When Si at the Σ13 (510)[001] STGB in fcc Cu (0.98 nm² per solute atom) is calculated with DFT-r2SCAN (remark: not checked against measurements), the E_seg^FS (substitutional site in bulk Cu → most stable site on either fracture surface, negative = bound) is -0.45 eV.